| Compound | Space group | Case | Method | Remark | K0 [GPa] |
|---|---|---|---|---|---|
| ordered GaP₀.₅As₀.₅ | P4̄m2 | at the lattice parameters of Al₂PAs | GGA-PBEsol | - | 72 |
| GeSi4C5 | I-4m2 | - | GFN1-xTB (tight binding) | - | 197 |
| Al₃SbPAs | P3m1 | - | GGA-PBE | - | 63 |
| CsTiOSe | Pmm2 | - | MACE-MPA-0 (machine-learned potential) | doubtful: it relaxed to a cell whose proportions differ from the given one's by over 8% | 33 |